Simulation summary

Crystal  Symmetry  Method  Result
SrRh₂O₆  No. 162  DFT (PBEsol)  electronic density of states near the Fermi level (within about 0.4 eV) 0.756 states/eV per atom; electron spin polarization in an energy window around E_F 1.48 %; maximum local spin moment 0.239 μB
Pu₂TaRh₉  No. 164  HSE06 hybrid DFT  electronic density of states near the Fermi level (within about 0.4 eV) 1.168 states/eV per atom